Calculated properties

Crystal	System	Functional	Si-O bond length at the saddle point, shorter of two new bonds [Å]	Si-O distance at the TS (longer of the two bonds formed) [Å]	Scissile O–O bond length in the transition-state geometry [Å]	Scissile Si–Si bond length in the transition-state geometry [Å]	Lower limit on the imaginary-mode frequency νi at the saddle point [cm⁻¹]
hydrogen-terminated silicon (110) with one Si-H bond per top-layer atom	etch step (*Si)Si(OH)3 + H2O2(g) → *Si(OH) + Si(OH)4(g) (H2O2 breaking the last Si-Si back bond; once the site has reacted with 2 H2O), 1.25 nm² surface cell	r2SCAN+rVV10	2.86	3.05	1.54	2.75	201